First-principles data

The (11-20) facet of CaHSbZn (space group #166) (8.6 Å thick film) was studied in HSE06, where its calculated smallest direct gap equals 1.890 eV. Within PBEsol, the (11-20) facet of RbS2Sc (space group #166) (7.6 Å thick film) is found to have a calculated smallest direct gap of 2.090 eV. Within r2SCAN, the (010) facet of GeMg2O6Si (space group #14) (10.1 Å thick film) is found to have a calculated smallest direct gap of 3.513 eV. AsInO4 (space group #141) was studied in PBEsol, where its calculated smallest direct gap equals 1.719 eV. The (11-20) facet of La2LuO6Sc (space group #187) (5.6 Å thick film) was studied in HSE06, where its calculated smallest direct gap equals 3.936 eV. The (10-10) surface of MgCuP (space group P-62m) (16.3 Å film) was studied in HSE06 (remark: doubtful), where its calculated smallest direct gap equals 0.387 eV. Within WC, the (110) facet of Ga2GeTe (space group #122) (4.2 Å thick film) is found to have a calculated smallest direct gap of 1.283 eV. Within HSE12, a sheet of WMo4S10 (space group Cm) (1 layer) is found to have a calculated smallest direct gap of 2.341 eV and a hole mass (harmonic mean over directions) of 0.431 m_e. In experiments on Mo0.8W0.2S2 (alloy, P63/mmc), the optical gap is 1.82 eV (monolayer, PL emission energy, photoluminescence). Within HISS, CuGePS (space group #160) is found to have a calculated smallest direct gap of 1.101 eV. The (100) facet of Cd2GeP4Sn (space group #82) (5.8 Å thick film) was studied in HSE06, where its calculated smallest direct gap equals 1.591 eV. Within PBEsol, the (100) facet of KCO2H (space group #63) (11.7 Å thick film) is found to have a calculated smallest direct gap of 4.200 eV. Within HSE12, MoO4Sr (space group #63) is found to have a calculated smallest direct gap of 6.131 eV. Within HISS, the (11-20) facet of CsP2RbZn2 (space group #164) (6.1 Å thick film) is found to have a calculated smallest direct gap of 1.907 eV. Within LDA, a (110)-oriented film of FeP4 (thickness of about 9 Å, with substitution of the outermost P by As) is found to have a calculated smallest direct gap of 0.629 eV. Within HSE06, a sheet of HfSnPtS6 (space group P312) (2 layers) is found to have a calculated smallest direct gap of 2.527 eV. A two-dimensional crystal of gamma-InSe (space group #160) (3-layer stack) was studied in GW (G₀W₀@r2SCAN), where its calculated smallest direct gap equals 1.931 eV. Experimentally, bulk InSe (rhombohedral, R3m) has a smallest direct gap of 1.35 eV. The (11-20) facet of BeHgS4Zn2 (space group #160) (9.4 Å thick film) was studied in HSE03, where its calculated smallest direct gap equals 2.513 eV. The (100) facet of KNa2O4V (space group #121) (5.7 Å thick film) was studied in HSE06, where its calculated smallest direct gap equals 4.930 eV. The (001) surface of In2S2Se (space group C2/c) (6.0 Å film) was studied in LDA, where its calculated smallest direct gap equals 0.813 eV. The (100) facet of CdTe3Zn2 (space group #36) (19.7 Å thick film) was studied in PBEsol, where its calculated smallest direct gap equals 1.444 eV. The (100) surface of CsAsF4 (space group C2) (11.4 Å film) was studied in PBEsol, where its calculated smallest direct gap equals 4.794 eV. The (001) facet of Ba2SnTe3 (space group #15) (18.1 Å thick film) was studied in HISS, where its calculated smallest direct gap equals 2.221 eV. Within MS1, the (10-11) surface of Mg2PbF6 (space group P-31m) (10.3 Å film) is found to have a calculated smallest direct gap of 5.240 eV. Within HSE06, GeHgTe4Tl2 (space group #121) is found to have a calculated smallest direct gap of 0.944 eV.